DFT results

compound, space group, functional, heat of formation [eV per atom]
rhombohedral CaEuAsCl, R3m, r2SCAN+rVV10, -1.95